Computed values

the FeMnTi2 (110) surface in Fm-3m (8.3-Å-thick slab) was studied in PBEsol+DMFT, where its calculated band gap E_g equals 0.00 eV. Within r2SCAN+SOC, carbon-site nitrogen (next to 2 Ge and 2 Si) in Ge3Si7C2 in Cm (1/6 substitution) (remark: doubtful: it includes the strain energy of another functional's geometry) is found to have an energy of substitution of -0.34 eV. W3Si4 in I4/mmm was studied in PBEsol (remark: without LO-TO splitting), where its highest optical phonon frequency at Γ equals 439 1/cm. Within PBEsol, a neutral O vacancy in TeO3 in P6322 (48-atom cell, O-rich) is found to have a defect formation energy of 1.63 eV. Within HSE06, AlIrCeH2 in P6_3/mmc (remark: doubtful: the cells may be in different spin or electronic states, so their differences needn't come from the stated change) is found to have a density of states within about 0.4 eV of the Fermi energy of 0.523 states/eV per atom, a spin polarization near the Fermi level of 48.45 % and a highest spin moment of any atom of 0.721 μ_B. Within r2SCAN+D3(BJ), Pb substituting for Cu in CuH6N2Br in C2/c (1 in 4) is found to have a net spin magnetic moment per cell of 1 μ_B and a highest spin moment of any atom of 0.185 μ_B. Within r2SCAN, the Tl3Eu (111) surface in Pm-3m (8.2-Å-thick slab) (remark: doubtful) is found to have a density of states within about 0.2 eV of the Fermi energy of 0.963 states/eV per atom. Within PET-OMat-S+D3(BJ) (machine-learned potential), TiSi2C3 in Imm2 is found to have a mean atomic volume of 11.2 Å3/atom.